Within GGA-PBEsol, Ti substituting for Fe in rhombohedral BiFeO3 (space group R3c) (1 in 6) (remark: doubtful: the moment doesn't fit the electron count, so bands are partly filled on this k-mesh) is found to have a total spin moment per cell of 4.378 Bohr magnetons and a highest spin magnetic moment among all atomic sites of 3.650 Bohr magnetons.
Within GGA-PBE, a (100) slab of Li4AgCl5 (lithium silver chloride) (space group I4/mmm) (5.6 Å film) is found to have a CBM depth below vacuum of 3.4 eV.